DFT results

1. TiNbVAl (F-43m): r²SCAN DOS at the Fermi level 0.33 per eV per atom